Calculated properties

When the 2H-CuInO2(11-20) surface (t_film = 6.7 Å) is calculated with MACE-MPA-0+D3(BJ) (machine-learned potential), the specific surface energy is 1.09 J/m².
We ran r2SCAN meta-GGA on the BaN2(010) surface [No. 15] (t_film = 4.4 Å) and found that its specific surface energy is 0.73 J/m².
When the Zr2AlN(10-10) surface [No. 194] (t_film = 11.3 Å) is calculated with DFT (PBE), the specific surface energy is 2.16 J/m².
When the SiO2(110) surface [No. 82] (t_film = 12.5 Å) is calculated with BKS (force field) (remark: doubtful), the specific surface energy is 2.47 J/m². In experiments on SiO2 (amorphous), the mean surface energy is 0.27 J/m² (surface enthalpy).
When the FeCoNi(001) surface [No. 10] (t_film = 6.1 Å) is calculated with EAM (force field), the specific surface energy is 1.58 J/m².
We ran DFT (PBEsol) on the N-phase NaNbO3(11-20) surface (t_film = 8.2 Å) and found that its specific surface energy is 1.03 J/m².
When the (11-20) surface of Cd2ZnS2Se [P3m1] (8.3 Å film) is calculated with PET-MAD-S 1.6+D3(BJ) (machine-learned potential), the specific surface energy is 0.56 J/m².
We ran PET-OMAD-S (machine-learned potential) on the In2Ga2AlAs5(100) surface [No. 44] (t_film = 6.2 Å) and found that its specific surface energy is 0.63 J/m².
When the Ge3SSeTe(11-20) surface [No. 156] (t_film = 4.0 Å) is calculated with r2SCAN meta-GGA (remark: doubtful: it includes the strain energy of another functional's geometry), the specific surface energy is 0.10 J/m².
When the hcp Cd(0001) surface (t_film = 7.9 Å) is calculated with DFT (PBEsol), the specific surface energy is 0.39 J/m². Experimentally, Cd (phase not stated) has a mean surface energy of 0.675 J/m² (563 to 573 K).
When the ZrVP(100) surface [No. 62] (t_film = 9.8 Å) is calculated with r2SCAN meta-GGA (remark: doubtful: it includes the strain energy of another functional's geometry), the specific surface energy is 2.45 J/m².
When the (010) surface of IrTe2 [C2/m] (8.0 Å film) is calculated with DFT (PBEsol), the specific surface energy is 1.12 J/m².